DFT results

ScHf5N4 (space group C2/m), isolated Rh impurity | r2SCAN | solution energy of Rh on the Hf site: 1.48 eV | E_sol(Rh_Hf) at the solubility limit: 3.40 eV | relaxation volume of Rh on the Hf site: -4.8 Å3